DFT results

4H-SiC (P63mc), N on C's site next to interstitial N, on the quasi-cubic site of C, net spin 1 μB at charge +1 and 0 μB at charge 0, in a metastable form at charge 0 by HISS (remark: it has rearranged away from the named sites; such values missed their lab check) → relaxation energy (charge +1, from the geometry of charge 0) 1.43 eV, Huang Rhys factor (charge +1, from the geometry of charge 0) 26, effective phonon energy (charge +1, along the +1/0 configuration coordinate) 53 meV, relaxation energy (charge 0, from the geometry of charge +1) 1.10 eV, Huang Rhys factor (charge 0, from the geometry of charge +1) 18, effective phonon energy (charge 0, along the +1/0 configuration coordinate) 58 meV
monoclinic HfO2 (P21/c), O(i)–H(i) complex, N↑ − N↓ equivalent to 1 μB at q = -2 and 0 μB at q = -3, higher-lying local minimum at q = -3 by DFT-r2SCAN (remark: one charge is never the lowest (negative U); the pair isn't bound at some charges; from an extrapolated curve; such values missed their lab check) → relaxation energy (charge -3, from the geometry of charge -2) 3.80 eV
diamond cubic Si, Si(i)–Au(Si) complex, N↑ − N↓ equivalent to 1 μB at q = 0 and 0 μB at q = -1, higher-lying local minimum at q = 0 by HISS (remark: it has rearranged away from the named sites; one charge is never the lowest (negative U); such values missed their lab check) → relaxation energy (charge 0, from the geometry of charge -1) 0.45 eV, relaxation energy (charge -1, from the geometry of charge 0) 0.42 eV
wurtzite GaN (P63mc), F on N's site next to Ge on Ga's site, net spin 0 μB at charge +3 and 1 μB at charge +2 by HISS (remark: one charge is never the lowest (negative U); the pair isn't bound at some charges; from an extrapolated curve; such values missed their lab check) → relaxation energy (charge +2, from the geometry of charge +3) 2.07 eV
β-Si3N4 (P63/m), B on Si's site next to Si on N's site, on the N site with 3 Si neighbours at a mean 1.73 Å, net spin 0 μB at charge +2 and 1 μB at charge +1 by HISS (remark: such values missed their lab check) → relaxation energy (charge +2, from the geometry of charge +1) 1.41 eV, Huang Rhys factor (charge +2, from the geometry of charge +1) 29, effective phonon energy (charge +2, along the +2/+1 configuration coordinate) 43 meV, relaxation energy (charge +1, from the geometry of charge +2) 1.77 eV, Huang Rhys factor (charge +1, from the geometry of charge +2) 37, effective phonon energy (charge +1, along the +2/+1 configuration coordinate) 44 meV